First-principles data

We ran RPBE//r²SCAN+rVV10 on the etch step *RhF2 + *F → RhF3(g) (the Rh is an adatom, and takes F from the terrace) on Rh(111) with 4.0 F per nm² on its terrace (0.99 nm² cell) (remark: not checked against measurements; its electronic state is in doubt; r2SCAN+rVV10's magnetism here may be an artefact; the open-shell product is less sure) and found that its max_(i<j) (E_j − E_i) along the reaction path, including desorption is 2.19 eV.